{"formula": "Li2AuP", "sg": "P63/mmc", "case": "-1.2% biaxial strain in the (0001) plane", "xc": "LDA", "average DOS within approximately ±0.2 eV of the Fermi level [states/eV per atom]": 0.081}
{"formula": "CaC2-type LuC2", "xc": "GGA-PBEsol", "average DOS within approximately ±0.2 eV of the Fermi level [states/eV per atom]": 0.225, "⟨vF⟩ [10⁵ m/s]": 10.29}
{"formula": "rhombohedral AgIn", "sg": "R-3m, No. 166", "xc": "GGA-PBE", "average DOS within approximately ±0.2 eV of the Fermi level [states/eV per atom]": 0.349}
{"formula": "Ni3Ag4", "sg": "I4/mmm", "xc": "vdW-DF-C09", "average DOS within approximately ±0.2 eV of the Fermi level [states/eV per atom]": 0.923, "spin polarization ratio near the Fermi energy [%]": -39.20, "max. atomic spin moment ms [Bohr magnetons]": 0.508}